* Fe2IrTcO8 (space group C2): r²SCAN formation energy -1.37 eV per atom
* TiNbFe4 (space group F-43m): r²SCAN formation energy -0.11 eV per atom
* terbium niobate (TbNbO4) (space group C2/m): r²SCAN formation energy -3.35 eV per atom
* Ca2Pt3 (space group Cmce): r²SCAN formation energy -1.00 eV per atom
* Li2Mn2Hg13O3 (space group C2/m): r²SCAN formation energy -0.66 eV per atom
* Li2AgBi (space group F-43m): r2SCAN+rVV10 formation energy -0.38 eV per atom
* KMnFeS3 (space group C2221): r²SCAN formation energy -0.81 eV per atom
* TiOF2 (space group P4mm): r2SCAN+rVV10 formation energy -3.50 eV per atom
* CsSnP (space group P6_3mc): optB86b-vdW formation energy -0.41 eV per atom
* VMnB3 (space group Cmcm): r²SCAN formation energy -0.67 eV per atom
* Ba3Y2Th3O12 (space group P-3m1): r²SCAN formation energy -3.64 eV per atom
* La8Ni4Br7 (space group C2/m): r²SCAN formation energy -1.33 eV per atom
* Lu3AuO (space group Pm-3m): r²SCAN formation energy -1.57 eV per atom
* La2AgO4 (space group I4/mmm): r²SCAN formation energy -2.73 eV per atom
* ordered Cs2.5Li0.5Sb (space group P6_3/mmc): PBE formation energy -0.42 eV per atom
* Gd2SnBr2 (space group P-3m1): r2SCAN+rVV10 formation energy -1.50 eV per atom